DFT results

rev-vdW-DF2//r2SCAN+rVV10 predicts that a neutral Pb atom on Si's site in clean 2×1 reconstruction of Si(001), using a four-dimer slab cell (slab model with a 1.18 nm² lateral cell) (remark: r2SCAN+rVV10 missed its lab check) has an E_seg(9→1), top layer, negative = favourable of -1.82 eV, an energy of the atom in the second layer relative to the ninth layer of -0.62 eV, an E_seg, 9th → 3rd layer, between dimer rows (negative if favorable) of -0.43 eV, an energy change on moving the atom from the ninth to the third layer, beneath a dimer row of -0.27 eV, an energy change on moving the atom from the ninth to the fourth layer, between dimer rows of -0.28 eV and a fourth-layer segregation energy under a dimer row, referenced to the ninth layer, negative if favourable of 0.06 eV.